We ran DFT-r2SCAN on K2PbO3 in #36 and found that its maximum electromechanical coupling coefficient k_t² is 3.6 %, its piezoelectric charge coefficient d_33 along the direction of its maximum is 16.4 pC/N, its e_33,max is 0.43 C m⁻², its largest transverse piezoelectric stress coefficient e31,f of a film clamped in plane is 0.62 C m⁻², its maximum piezoelectric voltage constant g_33 is 197.5 mV m/N and its (e31,f²/ε)_max is 4.2 GPa. We ran DFT-r2SCAN on Na2CaPt in Cmcm and found that its volume is 30 A^3/atom. When YAsTe4 in #99 is calculated with r²SCAN+D4, the E_form is -0.6 eV/atom. We ran vdW-DF3-opt2 on Li4AgH3 in #166 and found that its E_form is -0.4 eV/atom. We ran at 532 nm, r²SCAN carried to HSE06's gap by Miller's rule on β-GaO(OH) (wavelength: 532) and found that its largest effective nonlinear optical coefficient d_eff under phase matching at 532 nm is 0.00 pm/V, its nonlinear optical figure of merit d²/n³ for phase matching at 532 nm is 0.00 pm²/V², its powder SHG coefficient at 532 nm is 0.70 pm/V and its co-polarized second-harmonic d coefficient at 532 nm along the optimal direction is 1.00 pm/V. When Th3Cd2C in P4132 is calculated with DFT-PBEsol, the volume is 23 A^3/atom. We ran DFT-r2SCAN on NaTaO2 in #187 and found that its volume is 11 A^3/atom. When Li4Al3H3 in R-3m is calculated with r²SCAN+rVV10, the volume is 11 A^3/atom. When KBr3 in #62 is calculated with r²SCAN+rVV10, the E_form is -1.0 eV/atom. When Sn2TeBr2 in #164 is calculated with r²SCAN+rVV10, the lowest optical phonon frequency ω_opt(Γ) is 27 1/cm, the highest phonon frequency at Γ with the non-analytical term correction is 153 1/cm and the mean infrared-active phonon frequency is 27 1/cm. We ran r²SCAN+rVV10 on LuIrC in #131 and found that its E_form is -0.6 eV/atom. When Ar2BiScF6 in #225 is calculated with r²SCAN, of the electrons alone, at long wavelengths, the index of refraction is 1.620 and the birefringence magnitude is 0.000. When BaGe5 in #74 is calculated with DFT-r2SCAN, the flat-surface absorptance averaged over the solar spectrum is 41 %, the Q_LSP (−ε′/ε″) at 633 nm is 0.00, the R at 633 nm is 57 %, the T_vis (daylight, 10 nm thick film) is 17 %, the polarization-dependent reflectance difference (633 nm) is 21 points and the intermediate-to-maximum principal plasma frequency ratio is 0.35. When AgGa2O4H in R-3m is calculated with r²SCAN+rVV10, the volume is 10 A^3/atom. We ran r²SCAN, harmonic on Ir2ZnAl in #225 (element: Zn) and found that its RMS displacement of Zn along one axis at 298 K (r2SCAN) is 0.064 Å. We ran r²SCAN+rVV10 on HgPt3S4 in #14 and found that its volume is 20 A^3/atom.